At the WC level, CaRu2As2 (space group I4/mmm) shows a density of states N(E) averaged over approximately EF ± 0.2 eV of 0.301 states/eV per atom.
According to HSE06, ZrTiAg (space group I4mm) (+2% uniaxial strain along [100], other dimensions held) has a density of states N(E) averaged over approximately EF ± 0.2 eV of 0.361 states/eV per atom, a mean Fermi velocity ⟨vF⟩ of 5.031 10⁵ m/s, an energy difference ΔE with respect to the unstrained lattice of 4.012 meV atom⁻¹ and an axial stress under uniaxial loading (tensile positive) of 3.367 GPa.
According to r2SCAN, Pb4SiGe3 (space group P3m1) (-2.25% (10-10) biaxial strain) has a density of states N(E) averaged over approximately EF ± 0.2 eV of 0.124 states/eV per atom, an energy difference ΔE with respect to the unstrained lattice of 8.955 meV atom⁻¹ and a mean biaxial stress (tension positive) of -2.141 GPa.
At the r2SCAN level, MgCu4In (space group F-43m) shows a density of states N(E) averaged over approximately EF ± 0.2 eV of 0.437 states/eV per atom.
At the HSE06 level, Nb2Pd3 (space group Immm) (+3% uniaxial strain along [010], other dimensions held) shows a density of states N(E) averaged over approximately EF ± 0.2 eV of 0.591 states/eV per atom, an energy difference ΔE with respect to the unstrained lattice of 12.58 meV atom⁻¹ and an axial stress under uniaxial loading (tensile positive) of 8.309 GPa.
At the LDA level, AuAs (space group Imma) (using the AuP cell parameters) shows a density of states N(E) averaged over approximately EF ± 0.2 eV of 0.036 states/eV per atom.
At the r2SCAN level, Cu2Co2PtNi (space group P4/mmm) shows a density of states N(E) averaged over approximately EF ± 0.2 eV of 0.699 states/eV per atom, a spin polarisation near the Fermi level of -53.72 % and a maximum site-projected spin moment of 2.049 μ_B.
At the r2SCAN+D3(BJ)-ATM level, TiPd2Cd (space group P4/mmm) shows a density of states N(E) averaged over approximately EF ± 0.2 eV of 0.724 states/eV per atom and a mean Fermi velocity ⟨vF⟩ of 3.634 10⁵ m/s.